Calculated properties

| Crystal | Symmetry | Case | experimental value | Functional | Remark | Result |
|---|---|---|---|---|---|---|
| NaMnIrO4 | #95 | - | - | PBE+U | - | unit cell dimension a 6.337 Å; lattice parameter c 8.632 Å |
| WCr3O12 | #6 | on the lattice of WMo3O12 | - | HSE06 | doubtful | calculated Eg^dir 2.154 eV |
| Sb2Se2Te | - | two-dimensional (2D) nanosheet | - | GLLB-SC | - | hole effective mass mh* harmonically averaged over directions 0.472 mₑ |
| Sb3AlAs4 | #25 | on the lattice of In3AlAs4 | - | PBEsol | - | DOS within ~0.2 eV of EF 0.409 states/eV per atom |
| ordered MgS0.5Se0.5 | #115 | +1.6% uniaxial strain along [001], other dimensions held | - | PBEsol | - | mean nearest-neighbour distance 2.500 Å; shortest Se–neighbor distance in the first coordination shell 2.566 Å; longest Se–neighbour distance in the first coordination sphere 2.566 Å |
| CdZnO2 | P3m1 | -3% uniaxial strain along [0001], other dimensions held | - | r2SCAN | - | calculated band-gap energy 0.17 eV |
| LaYAl2O6 | P-3m1 | - | - | PBEsol | doubtful: it includes the strain energy of another functional's geometry | E_form -3.26 eV/atom |
| δ-NbN | - | - | NbN (phase not stated): formation enthalpy -235.1 kJ/mol, or -1.218 eV/atom (298 K) | r2SCAN | - | E_form -1.11 eV/atom |